Computed values

Calculations on BaCa₃Sn₈ [#155] with r2SCAN (remark: without LO-TO splitting) yield a highest-frequency Γ mode without LO–TO splitting of 182 cm-1.
Calculations on Nb₆Pt₃CuNi₂ [#12] (at 10 GPa) with PET-OMAD-S (machine-learned potential) (remark: without LO-TO splitting) yield a highest-frequency Γ mode without LO–TO splitting of 281 cm-1.
With r2SCAN, we obtain for AgIn₂AsS₂ [#119] (at 1 GPa) (remark: without LO-TO splitting) a highest-frequency Γ mode without LO–TO splitting of 301 cm-1.
Calculations on InGa2Sb3 [Cmc21] with PBEsol (remark: without LO-TO splitting) yield a highest-frequency Γ mode without LO–TO splitting of 215 cm-1.
Calculations on CsKGeCl6 [F-43m] with LDA+SOC (remark: without LO-TO splitting) yield a highest-frequency Γ mode without LO–TO splitting of 307 cm-1.
With PET-OMat-S (machine-learned potential), we obtain for Ag₂PS₄ [#121] (remark: without LO-TO splitting) a highest-frequency Γ mode without LO–TO splitting of 508 cm-1.
Calculations on BiAlSb2S6 [R3m] with r²SCAN+D3(BJ) (remark: without LO-TO splitting) yield a highest-frequency Γ mode without LO–TO splitting of 364 cm-1.
With r2SCAN, we obtain for BaCu2HfS4 [I222] (+1.2% uniaxial strain along [100]) (remark: without LO-TO splitting) a highest-frequency Γ mode without LO–TO splitting of 359 cm-1.
Calculations on ZnInAsTe [#160] with PET-OMAD-S (machine-learned potential) (remark: without LO-TO splitting) yield a highest-frequency Γ mode without LO–TO splitting of 223 cm-1.
With PET-OMat-S (machine-learned potential), we obtain for B11 TiAu [P4/nmm] (remark: without LO-TO splitting) a highest-frequency Γ mode without LO–TO splitting of 276 cm-1.
Calculations on open-framework Si (Si24) (+1.6% uniaxial strain parallel to [010]) with LDA (remark: without LO-TO splitting) yield a highest-frequency Γ mode without LO–TO splitting of 522 cm-1. Experiment gives unstrained Si (diamond, Fd-3m) a highest zone-centre phonon of 15.56 THz (Raman spectroscopy).
With MACE-MPA-0 (machine-learned potential), we obtain for Nb₃VCN₂ [#71] (remark: without LO-TO splitting) a highest-frequency Γ mode without LO–TO splitting of 629 cm-1.
With PET-MAD-S 1.6 (machine-learned potential), we obtain for K₄Na₂PAs [#187] (remark: without LO-TO splitting) a highest-frequency Γ mode without LO–TO splitting of 174 cm-1.
With PET-OMAD-S+D3(BJ) (machine-learned potential), we obtain for ScLiTe₂ [#160] (remark: without LO-TO splitting) a highest-frequency Γ mode without LO–TO splitting of 421 cm-1.
Calculations on W₂CuPd₃ [#25] with PET-MAD-S 1.6 (machine-learned potential) (remark: without LO-TO splitting) yield a highest-frequency Γ mode without LO–TO splitting of 221 cm-1.
Calculations on TiPd₆In [#123] with PBEsol (remark: without LO-TO splitting) yield a highest-frequency Γ mode without LO–TO splitting of 224 cm-1.